Computed values

At the PBEsol at r2SCAN's lattice level, B on Ga's site next to Mn on Ga's site in wurtzite GaN (P63mc) (charge -1, C1 symmetry) shows a shortest B–N bond length at the defect of 1.592 Å.
At the RPBE at r2SCAN's lattice level, B on Al's site next to Y on Al's site in wurtzite AlN (P63mc) (charge 0, Cs symmetry) shows a shortest B–N bond length at the defect of 1.480 Å.